With the Boltzmann equation for a metal (on r2SCAN's electron-phonon coupling, with PBEsol's spin-orbit correction), we obtain for Hf2ZrC2 (#166) an electron λ_mfp (300 K, r2SCAN, any SOC correction applied) of 7.2 nm, a phonon-limited electrical resistivity at 300 K of 28.10 uOhm cm, a line resistivity at 8 nm linewidth and 300 K (square cross-section, r2SCAN with any spin-orbit coupling correction) of 42.0 uOhm cm, a Drude relaxation time at 300 K (r2SCAN, with any spin-orbit correction) of 13.9 fs, a resistivity along the most resistive direction divided by that along the least resistive (r²SCAN, any spin-orbit correction included) of 1.49 and a phonon-limited resistivity at 300 K along the most conductive direction (r2SCAN, with any spin-orbit correction) of 25.03 uOhm cm.
Calculations on NaSrLaBr6 (#143) with HSE06, with r2SCAN's spin-orbit correction yield a theoretical photodiode band gap of 4.97 eV.
With r2SCAN, we obtain for Nb6MoRu (#166) (spin-orbit: if heavy) a line resistivity at 8 nm linewidth and 300 K (square cross-section, r2SCAN with any spin-orbit coupling correction) of 17.6 uOhm cm.
With r2SCAN's bands fitted to HSE06's (with spin-orbit coupling), we obtain for Bi2TeS2 (#166) (temperature: 600, bands: hse06, carriers: electrons, doping: 19) an Eg used (HSE06+SOC) of 0.49 eV.
With MPB, on r2SCAN with the gap of HSE06, we obtain for PbSn3O8 (#154) a short-wavelength limit of anomalous group-velocity dispersion in a waveguide of 992 nm.
With perturbation theory (r2SCAN), we obtain for HgP2 (#194) (temperature: 600, bands: hse06, carriers: holes, doping: 21) an ε_inf specified in the AMSET settings of 18.8.
With r2SCAN, we obtain for Ti4GaC3 MAX phase a rigidity modulus of 149 GPa and a Young's modulus E of 353 GPa.
With r2SCAN+rVV10, we obtain for a (11-22) slab of ordered ZnTe0.2Se0.8 (#156) (remark: perhaps lowered by a distortion) a specific surface energy of 0.56 J m⁻².
With r2SCAN, we obtain for PbBiO2Cl (#63) a rigidity modulus of 24 GPa and a Young's modulus E of 62 GPa.
With r2SCAN, at 300 K with vibrations, we obtain for Cr4SnS8 (#216) a vibrationally corrected r²SCAN volume at 300 K of 19.87 Å^3/atom.
Calculations on Sc3Co4P4 (#71) with r2SCAN yield a maximum magnetic moment on an individual atom of 0.54 μ_B, a saturation magnetisation μ_0M_s of 0.00 T, a Fermi-level spin polarization magnitude of 0.00 % and an energy of the lowest non-ferromagnetic order relative to the ferromagnetic state of -8 meV per magnetic atom.
With r2SCANh, we obtain for GaSiO3 (P-31m) (remark: without LO-TO splitting) a highest Γ-point phonon frequency of 843 1/cm.
With r2SCANh, we obtain for W2Sb2O9 (#60) a theoretical minimum direct band gap of 3.11 eV, a theoretical Eg (with SOC) of 3.00 eV, a D_calc of 7.01 g/cm³ and a decomposition energy (negative if stable) of 18 meV atom⁻¹.
Calculations on Sc6SbSe5 (#12) with r2SCAN yield a heat of formation of -1.68 eV atom⁻¹.
With r2SCAN+rVV10, we obtain for a (0001) slab of TmAgTe2 (#164) a specific surface energy of 0.55 J m⁻².
Calculations on ordered MgGeAs1.5P0.5 (#5) with r2SCANh yield a theoretical minimum direct band gap of 1.97 eV, a theoretical Eg (with SOC) of 1.93 eV, a D_calc of 3.92 g/cm³ and a decomposition energy (negative if stable) of 10 meV atom⁻¹.
With DD-RSH-CAM with spin-orbit coupling, we obtain for Sn3WO6 (#15) an offset of the lowest direct gap above the band gap calculated with DD-RSH-CAM of 0.00 eV.
With HSE06, we obtain for Bi2ScS4Cl (#12) a theoretical band-gap energy of 2.52 eV.
With phonons at Γ and the response to a field (r2SCAN+rVV10), we obtain for Si2TeSe2 (#9) a static dielectric constant εs (AMSET input) of 8.2 and an effective polar-optical-phonon (POP) energy of 30 meV.
Calculations on gamma-Zn3(PO4)2 (temperature: 300) with r2SCAN yield a largest principal value of the r2SCAN BTE lattice thermal conductivity tensor at 300 K of 1.74 W/m·K, an average LTC at 300 K excluding isotope scattering, from r2SCAN Boltzmann transport calculations of 1.38 W/m·K, a τ_4ph⁻¹/τ_tot⁻¹ for heat-carrying modes (r2SCAN-BTE, T = 300 K) of 22.9 %, a mean free path above which phonons carry half of the heat at 300 K (Boltzmann transport, r²SCAN) of 5.9 nm, a BTE-calculated LTC along the a axis at 300 K using r2SCAN of 1.46 W/m·K and a κph(300 K) parallel to b from the Peierls–Boltzmann equation at the r²SCAN level of 0.99 W/m·K.
With r2SCAN, we obtain for a (10-11) slab of Zr2Co3Ga (#194) a work function φ of 3.53 eV.
Calculations on La3YSe6 (#148) with r2SCAN+rVV10 yield an average volume per atom of 32.4 Å^3/atom.
Calculations on Ge2Te3 (#1) (temperature: 100) with r2SCAN+D4 yield a c-axis phonon thermal conductivity κph at T = 100 K (Boltzmann transport equation, r²SCAN meta-GGA) of 0.86 W/m·K.
With r2SCAN, we obtain for a (301) slab of Zr2NbSi2 (#127) a specific surface energy of 2.38 J m⁻².
With r2SCAN, we obtain for Sc3Ti5N8 (#166) a rigidity modulus of 193 GPa and a Young's modulus E of 466 GPa.
With Boltzmann equation in the hybrid HSE06, we obtain for CaAu2O4 (I41/a) (temperature: 300) a HSE06-BTE ⟨κl⟩ at 300 K of 9.38 W/m·K, a lowest directional lattice thermal conductivity at 300 K from the Boltzmann transport equation with HSE06 of 9.02 W/m·K, a max-to-min anisotropy ratio of the phonon thermal conductivity at 300 K from HSE06 BTE calculations of 1.12, a mean relative phonon linewidth at 300 K (BTE, HSE06) of 1.32 % and a wave-like tunneling fraction of κL at 300 K from the Boltzmann transport equation with HSE06 of 2.35 %.
Calculations on Mg3Zr5 (#166) (non-spin-polarized) with r2SCAN yield an average volume per atom of 22.6 Å^3/atom.
With r2SCAN, we obtain for Zr6N (P-31m) a minimum over directions of the r2SCAN phonon-limited resistivity ρ at 300 K of 78.40 uOhm cm.
Calculations on TmPt7Sb2 (#139) with linear response in r2SCAN yield a λep (r2SCAN) of 0.20.
Calculations on MgSnP2 (I-42d) (temperature: 300) with HSE06 yield a κL along c at 300 K (HSE06, phonon BTE) of 22.43 W/m·K.
Calculations on Suzuki phase Li6MgBr8 with HSE06 yield a theoretical minimum direct band gap of 5.97 eV, a D_calc of 3.51 g/cm³ and a decomposition energy (negative if stable) of 21 meV atom⁻¹.
Calculations on In2(CN2)3 (#167) with HSE06 yield a heat of formation of 0.07 eV atom⁻¹.